compound & system & functional & remark & core-level Ga 2p binding-energy shift (relative to its element's mean in the defect-free film) [eV] \\
\hline
amorphous InGaZnO4 of low density (5.53 g/cm³) & Ga atom (neighbours O at 1.82, 1.83 and 1.87 Å; H at 1.62 Å; nearest metal Ga at 3.05 Å; 1.62 Å from the defect) at an O vacancy holding one H (charge -1; as H on metal; the missing O was bonded to 1 In, 1 Ga and 1 Zn; nearest metals Ga at 1.8 Å, Zn at 1.9 Å, In at 2.6 Å, Ga at 2.8 Å and Ga at 3.4 Å) & LAK ΔSCF on r²SCAN geometries & not checked against measurements; a learned potential made the glass; metals trap two of the electrons, and in HSE06 such forms are almost never as stable as charge +1; without the cell's charged background, about 0.2 eV higher per unit of positive charge & 0.84 \\